Simulation summary

At the r2SCAN level, an In atom (bonded to 5 O; 3.97 Å from the defect) at an O vacancy (charge 0; the missing O was bonded to 2 In and 2 Zn; nearest metals In at 1.5 Å, Zn at 2.3 Å, In at 2.3 Å, Zn at 3.3 Å and Ga at 3.4 Å) in low-density amorphous InGaZnO₄ (5.24 g/cm³) (remark: such values missed their lab check, which had only other elements; a learned potential made the glass) shows a ¹¹⁵In quadrupolar coupling constant C_Q of -262 MHz and an EFG asymmetry parameter η of 0.55.